First-principles data

compound	symmetry	system	theory	remark	electron affinity [eV]	expt.
GaBN2	P3m1	(11-20) surface, 5.7 Å film	DFT-PBEsol	-	3.28	-
LaAlH6(11-20) surface	R-3m	16.1 Å thin film	DFT-PBE	-	3.12	-
ordered Si0.5Ge0.5(11-20) surface	R-3m	7.9 Å thick hydrogen-passivated film	DFT-PBE	-	3.28	-
ordered Mg0.5Hg0.5Se(11-20) surface	R3m	8.6 Å thin film	HSE06@PBE	-	4.19	-
InAlNSb(11-20) surface	P3m1	3.9 Å thin film	WC	-	3.49	-
Ga6SeS5	Cm	isolated sheet, 1 monolayer	PBE0@PBE	doubtful	3.18	-
CdZnO2	R3m	(11-20) surface, 5.0 Å film	DFT (LDA)	-	4.93	-
HfO2(100) surface	Pca21	10.4 Å thin film	optB86b-vdW	-	3.23	HfO2 (phase not stated): electron affinity 2.5 eV